With isotropic Eliashberg theory in PBEsol, we obtain for Li2ZnB2 (R-3m) a T$_c$ (isotropic Migdal–Eliashberg) of 9.5 K.
With r2SCAN, for the best-conducting or the mean polarisation, we obtain for Li4PdPt3 (P-6m2) a lowest plasmon energy for the electric field along the most conductive direction or averaged over directions of 10.19 eV.